{"compound": "gaseous AlMe2(NH3)", "system": "name: amminedimethylaluminium", "method": "ωB97X-D3(BJ)", "Hirshfeld charge on the Al atom [e]": 0.20, "Hirshfeld charge on each methyl ligand [e]": -0.25, "Hirshfeld charge on the ammine ligand [e]": 0.29, "Hirshfeld spin population on the Al atom": 0.78, "Hirshfeld spin population on each methyl ligand": 0.08, "Hirshfeld spin population on the ammine ligand": 0.07}
{"compound": "decomposition of adsorbed SiCl₂N(C(CH₃)(NCH₃))(CH₃) to adsorbed SiClN(C(CH₃)(NCH₃))(CH₃) and an adsorbed chlorine atom on Si-terminated MnP-type RhSi(011) (lattice parameters b < a < c)", "method": "rev-vdW-DF2", "Si-Cl distance in the transition state (breaking bond) [Å]": 2.33, "magnitude of the transition state's imaginary frequency (rigid slab) [cm-1]": 25, "net Bader charge on the adsorbate in the transition state [e]": -0.22, "zero-point correction to the forward barrier [eV]": -0.02}
{"compound": "the reaction chain-C6* → CCCCC* + C* on Si-terminated TaSi2(10-12)", "system": "chain-C6: a chain of bare carbon atoms", "method": "rev-vdW-DF2", "remark": "this method missed its lab check; the surface itself rearranges", "activation barrier from the adsorbed reactant [eV]": 1.91}
{"compound": "single Ru adatom on Co(0001) with Sb in a quarter of its top layer", "method": "RPBE", "remark": "the added element's arrangement is assumed", "distance to the nearest Co atom (at the easiest hop's saddle) [Å]": 2.25, "height above the clean surface's outermost atom (at the easiest hop's saddle) [Å]": 0.91, "Bader charge (at the easiest hop's saddle) [e]": -0.16, "magnitude of its Hirshfeld spin moment (at the easiest hop's saddle) [μB]": 1.48}
{"compound": "H interstitial near the SiO₂/4H-SiC(11̄00) interface", "system": "0.9 Å into the amorphous SiO2 from interface 1, bonded to 1 O at charge +1, bonded to 1 O at charge -1", "method": "HSE06 hybrid DFT", "remark": "one site in one model; a metastable level; the H stays a proton, with its electrons on the stack's own atoms; this method missed its lab check", "vertical level above valence band of 4H-SiC (charge 0 to -1) [eV]": 2.88, "relaxation energy after the vertical transition (charge 0 to -1) [eV]": 1.22, "vertical level above valence band of 4H-SiC (charge -1 to 0) [eV]": 0.90, "relaxation energy after the vertical transition (charge -1 to 0) [eV]": 0.76, "mass-weighted displacement ΔQ between the charge states (0/-1) [amu^½ Å]": 3.5}
{"compound": "the gas-phase dissociation ZnBr → Zn + Br", "method": "CCSD(T)//ωB97X-D3(BJ)", "remark": "not checked against measurements", "bond dissociation energy at 0 K [eV]": 1.61}
{"compound": "the reaction TiCpCl3* → Ti(cyclo[CCHCHCHCH])Cl3* + H* on Si-terminated TiSi(210) (axes b < c < a)", "method": "harmonic transition-state theory on rev-vdW-DF2", "remark": "this method missed its lab check on barriers; a bond is so stretched that an adsorbate may be little more than its pieces; the barrier may be too low, as DFT didn't follow the whole path", "log10 of the backward rate constant in s⁻¹ (300 °C, per site at unit coverages)": 0.9}
{"compound": "amorphous InGaZnO4 (cooled at 270 K/ps)", "system": "O atom (bonded to 3 In and 1 Ga; 3.26 Å from the defect) at interstitial H (charge -1; as a hydroxyl; nearest metals Ga at 2.5 Å, Zn at 2.6 Å, Zn at 2.7 Å, In at 2.7 Å and Zn at 2.8 Å)", "method": "r2SCAN meta-GGA", "remark": "such values missed their lab check; a learned potential made the glass; it may ionize in a larger cell; metals trap two of the electrons, and in HSE06 such forms are almost never as stable as charge +1; includes a lasting rearrangement of the glass", "quadrupole coupling C_Q of ¹⁷O [MHz]": 3.14, "field-gradient asymmetry η": 0.08}
{"compound": "monoclinic HfO2", "space_group": "P21/c", "system": "Ag on Hf's site, net spin 0 μB at charge -1 and 1 μB at charge -2", "method": "r2SCAN meta-GGA", "remark": "the host also self-traps holes; such barriers missed their lab check, and real ones can be far lower", "classical capture barrier from the configuration-coordinate curves (hole capture at charge -2) [eV]": 0.14, "Marcus capture barrier (hole capture at charge -2) [eV]": 0.07}
{"compound": "SiO₂(101) (α-cristobalite, 4.9 single silanols/nm²)", "system": "reaction O-SiHMe2* + H → O-SiHMe(CH2)* + H2 (hydrogen abstraction by a radical; following O-H* + SiH2Me2 → O-SiHMe2* + H2; the grafted Si is bonded to one O of the surface), 1.63 nm² cell", "method": "HSE06-D3(BJ)//r2SCAN+rVV10 with a CCSD(T) cluster correction", "remark": "not checked against measurements", "activation barrier (from the adsorbed state) [eV]": 0.53, "transition-state energy (relative to the separated reactants) [eV]": 0.49, "reverse barrier (from the adsorbed products) [eV]": 0.58, "overall barrier (largest rise from any state to a later one, desorption included) [eV]": 0.53}
{"compound": "beta-Si₃N₄ (0001) surface, 6.0 NH₂/nm² + 6.0 NH/nm²", "system": "reaction N-H* + N-Hf(NH2)3* → (N)2Hf(NH2)2* + NH3 (condensation; following N-H* + HfCl4 → N-HfCl3* + HCl and then N-HfCl3* + NH3 → N-HfCl2(NH2)* + HCl and then N-HfCl2(NH2)* + NH3 → N-HfCl(NH2)2* + HCl and then N-HfCl(NH2)2* + NH3 → N-Hf(NH2)3* + HCl; the grafted Hf is bonded to one N and two NH2 of the surface), 1.50 nm² cell", "method": "RPBE//r2SCAN+rVV10", "remark": "not checked against measurements", "activation barrier [eV]": 0.28, "reverse barrier (from the adsorbed products) [eV]": 0.73, "overall barrier (largest rise from any state to a later one, desorption included) [eV]": 0.28}
{"compound": "the reaction SiCl3* → SiCl2* + Cl* on Mo(111)", "method": "RPBE//rev-vdW-DF2", "remark": "not checked against measurements", "reaction energy (each species adsorbed separately) [eV]": -0.62}
{"compound": "otherwise clean Si(001)-2×1", "system": "reaction H* + H* → H2(g) (recombinative desorption) at neighbouring atoms of two dimers in one row (Si-H and Sn-H), 2.36 nm² cell", "method": "HSE06-D3(BJ)//r2SCAN+rVV10", "remark": "r2SCAN+rVV10 missed its lab check on barriers; a state with two lone dangling bonds may have a lower, spin-polarized form", "activation barrier [eV]": 1.58, "reverse barrier (from the adsorbed products) [eV]": 0.41}
{"compound": "Zr₄Al₃", "space_group": "P6/mmm, hexagonal", "system": "0.2 at.% excess Al", "method": "r2SCAN + dilute-defect thermodynamics", "remark": "this method missed its lab check on diffusion in compounds; a lower path may exist", "effective activation energy at 300 °C of diffusion by the Al vacancy, formation plus migration (along c) [eV]": 9.81, "effective activation energy at 300 °C of diffusion by the Al interstitial, formation plus migration (along c) [eV]": 4.52, "effective activation energy at 300 °C of diffusion by the Zr interstitial, formation plus migration (along c) [eV]": 6.50}
{"compound": "reaction RhCp(CO)* → Rh(Cp)* + CO* on Rh(111)", "method": "RPBE//rev-vdW-DF2", "remark": "the top lies below the separated reactants or products", "activation barrier from the adsorbed reactant [eV]": -0.41}
{"compound": "single interstitial Li atom in a-SrTiO₃", "system": "charge +1, Fermi level at mid-gap, mean over cells' lowest sites", "method": "HSE06 on r2SCAN geometries", "remark": "not checked against measurements; a learned potential made the glass", "solution energy (against a free Li atom) [eV]": -4.14}
{"compound": "an isolated pair of neutral Ag and Cs atoms", "system": "lowest electronic state found, spin-unrestricted", "method": "scalar-relativistic r2SCAN", "expectation value of S² (0.35 Å apart)": 0.00, "expectation value of S² (0.4 Å apart)": 0.00, "expectation value of S² (0.45 Å apart)": 0.00, "expectation value of S² (0.5 Å apart)": 0.00, "expectation value of S² (0.6 Å apart)": 3.01, "expectation value of S² (0.7 Å apart)": 6.01}
{"compound": "bare W(110) against amorphous Si₃N₄ having 4.3 NH₂ and 4.3 NH sites per nm²", "system": "initial uptake of MoCl5 after the inhibitor HCOOH (100 Pa; a full layer wherever it stays), precursor at 10 Pa", "method": "transition-state theory on optB88-vdW//r2SCAN+rVV10 (no better than guessing on published processes)", "remark": "r2SCAN+rVV10 missed its lab check on sticking probabilities; first steps on ideal surfaces, not a film's selectivity; one patch of a glass that a learned potential made; the limits are for a further step that takes 1 s or no time; the slab has a lower form; this approach missed its lab check on selectivity; uptake on Si3N4 may be too low", "lower limit of log10 of the uptake rate on W(110) over that on Si3N4 (250 °C)": -1.5, "upper limit of log10 of the uptake rate on W(110) over that on Si3N4 (250 °C)": 4.7}
{"compound": "Al3Y", "space_group": "P63/mmc", "system": "Y on Al's site", "method": "RPBE + defect scattering theory", "remark": "not checked against measurements", "residual resistivity in the dilute limit (averaged over directions) [μΩ cm per at.%]": 44.9}
{"compound": "CrB-type NbB", "space_group": "Cmcm, orthorhombic", "system": "(001) top surface, current along [100], single crystal with fully diffuse surfaces", "method": "r2SCAN + a Boltzmann size-effect model", "remark": "not checked against measurements; its bulk resistivity comes from a calculation that missed its lab check", "square-wire resistivity at 295 K (5 nm wide) [μΩ cm]": 61.0, "square-wire resistivity at 295 K (10 nm wide) [μΩ cm]": 36.5, "square-wire resistivity at 295 K (20 nm wide) [μΩ cm]": 24.2}
{"compound": "amorphous oxide with a metal composition of In:Ga:Zn = 2:2:1", "system": "O atom (bonded to 2 In and 1 Ga at 1.92 to 2.17 Å), defect-free, quenched sample 6", "method": "HSE06 on r2SCAN geometries", "remark": "such values missed their lab check; a learned potential made the glass", "quadrupole coupling C_Q of ¹⁷O [MHz]": 5.04}
{"compound": "AlH(CH₃)₂* + TaI₅* → AlH(CH₃)₂I* + TaI₄* on Al₃Ta(110) (Al termination)", "method": "rev-vdW-DF2", "remark": "this method puts whole depositions too far uphill", "reaction energy (each species adsorbed separately) [eV]": -0.98}
{"compound": "antipolar orthorhombic (Pbca) Hf0.5Zr0.5O2 with Al on 6.25% of the cation sites and compensating vacancies on 1.56% of the O sites", "system": "clamped to the polar phase's (001) plane at -1% biaxial strain, in its own lowest orientation, one quasi-random Hf15Zr15Al2O63 cell", "method": "DFT-LDA", "remark": "not checked against measurements", "energy relative to the polar Pca21 film [meV per formula unit]": -6.8}
{"compound": "the transition state of the gas-phase silylation Ru(CH3)Cp(CO)2 + Si2H6 → Ru(SiH3)Cp(CO)2 + SiH3CH3", "system": "singlet path", "method": "ωB97X-D3(BJ)", "magnitude of the imaginary frequency [cm-1]": 126, "Ru-Si distance (additional bond between the two reactants) [Å]": 2.47, "Ru-Si Mayer bond order (additional bond between the two reactants)": 0.55, "total Hirshfeld charge on the first reactant's atoms [e]": 0.14}